PBE0-D3(BJ)//ωB97X-D3(BJ) gives dissociative electron ionisation of an isolated GaFI molecule into GaI⁺, atomic fluorine and 2 outgoing electrons (remark: not checked against measurements) a thermochemical threshold energy at 0 K of 12.26 eV.